First-principles data

| Formula | Space group | System | Method | Surface energy [J/m²] |
|---|---|---|---|---|
| TiW3 | Immm | (112) surface plane, outermost layer TiW3, subsurface TiW3 | r2SCAN | 3.08 |
| Ba2Ir2Ga2B | C2/m | (100) surface plane, outermost layer Ga, subsurface Ir | r2SCAN | 1.02 |
| Ca2NbN3 | C2/c | (110) surface, ending in Ca over N and Ca | r2SCAN | 1.34 |
| ZrTaSb | I4/mmm | (110) surface plane, outermost layer half a plane of Ta, subsurface ZrSb | r2SCAN | 1.54 |
| YPd2Al | P63/mmc | (10-11) surface, ending in half a plane of Al over Y | r2SCAN | 1.55 |
| LaCuOTe | P4/nmm | (101) surface plane, outermost layer Te, subsurface CuO | r2SCAN | 0.63 |
| Bi2GeO5 | Cmc21 | (110) surface plane, outermost layer O, subsurface Bi and Ge | r2SCAN | 0.93 |
| CrSb(PO4)2 | P21/m | (001) surface plane, outermost layer O, subsurface P | r2SCAN+U | 0.39 |
| ThRh4B4 | P42/nmc | (101) surface plane, outermost layer half a plane of Th2B2, subsurface Rh | r2SCAN | 2.14 |
| Ca3Zn4Si4 | Immm | (010) surface plane, outermost layer Ca3Zn4Si4, subsurface Ca3Zn4Si4 | r2SCAN | 1.08 |
| Pd5Ga3 | Pbam | (010) surface plane, outermost layer half a plane of PdGa, subsurface Pd | r2SCAN | 1.48 |
| B2 ScAg | Pm-3m | (111) surface, ending in half a plane of Ag over Sc | r2SCAN | 1.35 |